Computed values

| Formula | Method | Result |
|---|---|---|
| P hopping along Si³⁺-O-Si⁴⁺ at a thick Si(001)/SiO2 interface, model D (across 22: Si-O-Si 152°) | PET-MAD (a learned potential) | formation energy referenced to the atom in crystalline Si 3.66 eV; energy difference for the hop (final minus initial) 0.326 eV |
| insertion of SiH(OH) into the H3Si–OSiH3 bond | MP2 (PySCF, basis: jun-cc-pV(Q+d)Z) | insertion activation energy ΔE‡ -9.22 kJ mol⁻¹; E(products) − E(reactants) -201.57 kJ mol⁻¹ |
| single neon diffusion step along Si⁰–Si³⁺–O in (110) Si–SiO2 interface structure C (entry 40 with Si–Si = 2.34 Å and Si–O–Si = 140°) | PET-MAD (a learned potential) | formation energy referenced to the atom in crystalline Si -2.65 eV; migration barrier Em 0.00891 eV |
| a Σ9(221) grain boundary in Ir with H in hole 1 and H in hole 2 and H in hole 3 | r2SCAN (VASP, on a learned potential's structure, coarse mesh) | segregation energy per defect -0.675 eV |
| Ge hopping along Si⁰-Ge(for Si¹⁺)-O at a Si(110)/SiO2 interface, model D (entry 16: Si-Si 2.34 Å, Si-O-Si 128°) | PET-MAD (a learned potential) | formation energy referenced to the atom in crystalline Si 3.55 eV; energy difference for the hop (final minus initial) -1.28 eV |
| (11-24) grain boundary of ruthenium | r2SCAN (our DFT code, on a learned potential's structure) | RA product 0.6849 fΩ m² |
| gallium hopping along O-Si⁴⁺-O at the -1.2%-strained Si(110)/SiO2 interface (model A, around site 14, Si-O-Si bond angles of 131° and 157°) | PET-MAD (a learned potential) | formation energy referenced to the atom in crystalline Si 3.83 eV; energy difference for the hop (final minus initial) -3.19 eV |
| oxygen chemisorbed on a one-atom-thick technetium overlayer on ruthenium on the (111) face of palladium | PET-MAD (a learned potential) | adsorption energy of oxygen at a coverage of 1/4 ML -4.46 eV; differential O chemisorption energy (1/4 → 1/2 ML) -4.23 eV; O adsorption energy (θ = 1/2 → 1 ML) -3.96 eV; wavenumber of the perpendicular mode of adsorbed O at 1/4 ML 521 cm^-1 |
| Ge diffusion along Si⁴⁺–N_O–Si⁴⁺ in a-SiO2 (model G, crossing 21, ∠Si–O–Si = 130°) | PET-MAD (a learned potential) | energy difference for the hop (final minus initial) -2.84 eV; migration barrier Em 0.354 eV |
| oxygen adlayer formed by exposing W(110) to 1 langmuirs of O2 at 350 K | the mean of r2SCAN and BEEF-vdW | differential E_ads(O) at final coverage -4.15 eV; mean adsorption energy of oxygen -4.11 eV |
| oxygen chemisorbed on a one-atom-thick titanium overlayer on ruthenium on the (110) face of tungsten | PET-MAD (a learned potential) | adsorption energy of oxygen at a coverage of 1/4 ML -6.68 eV; differential O chemisorption energy (1/4 → 1/2 ML) -6.66 eV; O adsorption energy (θ = 1/2 → 1 ML) -5.60 eV; wavenumber of the perpendicular mode of adsorbed O at 1/4 ML 508 cm^-1 |
| Zn migration along the Si¹⁺–O–Si²⁺ path at the Si(111)/SiO2 interface (model E, across 14, Si–O–Si bond angle 130°) | PET-MAD (a learned potential) | formation energy referenced to the atom in crystalline Si 0.88 eV; migration barrier Em 1.21 eV |